## N on O's site in amorphous In-Ga oxide (In:Ga = 1:2), at an O site originally bonded to Ga at 1.79 Å, Ga at 1.83 Å
r²SCAN results
remark: a learned potential made the glass; not checked against measurements, and a related check on crystals missed; one site in one model
(−1/+1) CTL above the VBM: 1.21 eV

## m-ZrO2, Pd_i
r2SCAN with HSE06 band edges results
remark: a lower state may be missing; less sure for a partly filled d or f shell; the host's gap may be too narrow
(0/+2) CTL above the VBM: 3.01 eV
(0/+2) CTL below the CBM: 2.20 eV

## Al7BN8 (space group Cm), Mg_i, ordered alloy
HSE results
remark: a lower state may be missing; the guest may have taken a host atom's site; the carriers may be the host's own; a charge may not be stable; the host's gap may be too narrow; this method missed its lab check
(+1/+2) CTL above the VBM: 2.89 eV
(+1/+2) CTL below the CBM: 2.17 eV
(0/+1) CTL above the VBM: 3.03 eV
(0/+1) CTL below the CBM: 2.03 eV

## zinc-blende AlAs (space group F-43m), F on As's site
G0W0@r2SCAN + r2SCAN relaxation energies results
remark: not converged with the cell's size; not checked against measurements
(0/+2) CTL above the VBM: 1.01 eV

## an adatom of C on free-standing monolayer 1T-SnS2
r2SCAN+rVV10 + SOC results
remark: depends on the cell's size; the same atoms are lower as another defect; such values missed their lab check
(−2/−1) CTL above the VBM: 2.72 eV
(−2/−1) CTL below the CBM: -0.76 eV
(-1/-2) transition level referenced to vacuum: -4.39 eV

## ferroelectric orthorhombic HfO2, Ir_Hf
DD-RSH-CAM results
remark: spin-orbit coupling matters here, and is left out; less sure for a partly filled d or f shell
(+1/+2) CTL above the VBM: 1.54 eV
(+1/+2) CTL below the CBM: 5.56 eV
(0/+1) CTL above the VBM: 2.26 eV
(0/+1) CTL below the CBM: 4.85 eV
(−1/0) CTL above the VBM: 3.23 eV
(−1/0) CTL below the CBM: 3.87 eV

## periclase (MgO), Pt_Mg, lowest-energy configuration for each charge state
HSE results
remark: not checked against measurements
(0/+1) CTL above the VBM: 3.31 eV
dε(+1/0)/dP, referenced to the VBM: 15 meV/GPa
pressure coefficient of the depth of the (+1/0) charge transition level below the conduction band edge: 50 meV/GPa

## 4H-SiC, Ni_Si, site 2b, first coordination shell 4 × C, average site–C distance 1.89 Å
r2SCAN with HSE06 band edges results
remark: less sure for a partly filled d or f shell; the host's gap may be too narrow; this method missed its lab check
(+1/+2) CTL above the VBM: 0.34 eV
(+1/+2) CTL below the CBM: 2.79 eV
(0/+1) CTL above the VBM: 0.82 eV
(0/+1) CTL below the CBM: 2.32 eV
(−1/0) CTL above the VBM: 1.26 eV
(−1/0) CTL below the CBM: 1.87 eV

## P on S's site in free-standing monolayer 1T-PtS2
HSE results
remark: such values missed their lab check
(0/+1) CTL above the VBM: 0.26 eV
(0/+1) CTL below the CBM: 2.43 eV
(+1/0) transition level referenced to vacuum: -6.76 eV
(−1/0) CTL above the VBM: 1.50 eV
(−1/0) CTL below the CBM: 1.19 eV
(0/-1) transition level referenced to vacuum: -5.52 eV

## alpha-GeSe (space group Pnma), Si on Se's site
HSE results
(−2/0) CTL above the VBM: 0.54 eV
(−2/0) CTL below the CBM: 0.83 eV

## w-AlN, Ge_Al-V_Al, lowest-energy configuration for each charge state
r²SCAN results
remark: not checked against measurements
(−2/−1) CTL above the VBM: 1.97 eV
dε(-1/-2)/dP, referenced to the VBM: 11 meV/GPa
pressure coefficient of the depth of the (-1/-2) charge transition level below the conduction band edge: 31 meV/GPa

## beta-Si3N4 (space group P63/m), Bi_Si, lowest-energy configuration for each charge state
DD-r2SCAN results
remark: not checked against measurements
(−1/+1) CTL above the VBM: 2.51 eV
dε(+1/-1)/dP, referenced to the VBM: -8 meV/GPa
pressure coefficient of the depth of the (+1/-1) charge transition level below the conduction band edge: 22 meV/GPa

## InGaZnO4 (space group P2/m), Se on O's site, with its cations ordered, on the O site with 1 Ga + 3 In neighbours at a mean 2.15 Å, net spin 1 μB at charge +1 and 0 μB at charge 0, in a metastable form at charge +1
r²SCAN results
remark: one charge is never the lowest (negative U); this method missed its lab check
(0/+1) CTL above the VBM: 0.08 eV
(0/+1) CTL below the CBM: 1.71 eV

## ordered Hf0.5Zr0.5O2 (space group Cmmm), W_Hf
r2SCAN with HSE06 band edges results
remark: spin-orbit coupling matters here, and is left out; less sure for a partly filled d or f shell; the host's gap may be too narrow
(+1/+2) CTL above the VBM: 2.99 eV
(+1/+2) CTL below the CBM: 2.31 eV
(0/+1) CTL above the VBM: 3.56 eV
(0/+1) CTL below the CBM: 1.73 eV
(−1/0) CTL above the VBM: 3.98 eV
(−1/0) CTL below the CBM: 1.32 eV

## Sb on B's site beside a vacancy of N in free-standing monolayer h-BN
rev-vdW-DF2 results
remark: such values missed their lab check
(0/+1) CTL above the VBM: 0.92 eV
(+1/0) transition level referenced to vacuum: -5.05 eV
(−1/0) CTL above the VBM: 2.88 eV
(0/-1) transition level referenced to vacuum: -3.10 eV

## bixbyite In2O3 (space group Ia-3), vanadium (V, which isn't a vacancy) on In's site, on the In site with 6 O neighbours at a mean 2.19 Å, net spin 0 μB at charge +2 and 1 μB at charge +1
HSE results
(+1/+2) CTL above the VBM: 1.55 eV
(+1/+2) CTL below the CBM: 1.06 eV